Calculated properties

With r2SCAN+rVV10, we obtain for Y8CAs3Se3 (R-3m) a Fermi-level DOS projected onto Y 4d orbitals (per eV per Y atom) of 0.76, a Fermi-level DOS projected onto C 2p orbitals (per eV per C atom) of 0.042, a Fermi-level DOS projected onto As 4s orbitals (per eV per As atom) of 0.003, a Fermi-level DOS projected onto As 4p orbitals (per eV per As atom) of 0.092 and a Fermi-level DOS projected onto Se 4p orbitals (per eV per Se atom) of 0.077.